Mg$_8$GaAl$_2$ (Immm)
functional: r²SCAN
density of states at the Fermi level: 0.34 per eV per atom

MgMn$_2$Pd$_9$ (P4/mmm)
functional: r²SCAN
elastic tensor component C$_{11}$: 191 GPa
elastic tensor component C$_{12}$: 138 GPa
elastic tensor component C$_{13}$: 135 GPa
elastic tensor component C$_{33}$: 190 GPa
elastic tensor component C$_{44}$: 77.4 GPa
elastic tensor component C$_{66}$: 77.8 GPa